{"compound": "an α-In2Se3-type monolayer of GaInSe2Te (Se-Ga-Te-In-Se from the bottom)", "system": "relaxed from a polar start, fourfold metal below and sixfold above", "method": "r2SCAN+rVV10", "remark": "not checked against measurements; rough, as the gap is nearly or fully closed; another form is lower than the polar one", "Ga-Se distance (Ga with 4 neighbors) [Å]": 2.53, "Ga-Te distance (Ga with 4 neighbors) [Å]": 2.54, "In-Se distance (In with 6 neighbors) [Å]": 2.67, "In-Te distance (In with 6 neighbors) [Å]": 3.00}